{"compound": "F6 Mn1 Zr1", "space_group": "R-3", "method": "r2SCAN+U", "volume [Å³/atom]": 16.4}